Calculated properties

LDA run on Cd2SnSiN4 in I-4, on the lattice of Zn2SnSiN4 finished: calculated minimum direct band gap = 1.982 eV